Calculated properties

hydroxylated (0001) surface of α-Al₂O₃ with a bridging OH density of 15.3 nm⁻², surface Al atom (bonded to 6 O, and to Al of the adsorbate; 3.1 Å below the adsorbate-free surface's top heavy atom) beside the adsorbed product of the step O-H* + (O)2AlCl* → (O)3Al* + HCl (earlier: AlCl3 monomer binds at O-H and loses Cl as HCl, then the grafted group loses Cl as HCl to another O-H), coverage 0.73 × 10¹⁴ cm⁻² by r2SCAN ΔSCF on r2SCAN+rVV10 geometries (remark: its lab check passed, but had no case like this; its calibration, in a metal, may not carry over; the product may have lower forms) -> Al 2p3/2 binding energy (referenced to the vacuum level of the adsorbate-free surface, calibrated to one measured line) 77.64 eV